Mo$_6$NiRh (Pm$\bar{3}$) was studied in LDA, where its DOS near E$_F$ (about ±0.4 eV) equals 1.139 states/eV per atom and its mixing energy relative to Mo$_3$Rh and Mo$_3$Ni in the Pm$\bar{3}$n structure equals 6.923 meV/atom.

Within r2SCAN, a neutral Hf vacancy (site 1 of 3) in YHf5N6 (C2/m) (36-atom cell) is found to have a DOS near E$_F$ (about ±0.4 eV) of 0.205 states/eV per atom.

Within PBEsol, a Cu atom occupying an Au lattice site in LaAu$_2$Ge$_2$ (I4/mmm) (1-in-10 replacement) is found to have a DOS near E$_F$ (about ±0.4 eV) of 0.287 states/eV per atom.

Within PBEsol, a neutral Co vacancy (next to 4 Ag, 4 Co and 4 Nb) in TiNbCo$_4$Ag$_2$ (P$\bar{4}$m2) (32-atom supercell) is found to have a DOS near E$_F$ (about ±0.4 eV) of 0.761 states/eV per atom, a spin polarization near E$_F$ of -19.38 %, a total spin moment per cell of 1.57 Bohr magnetons and a maximum local spin moment of 0.245 Bohr magnetons.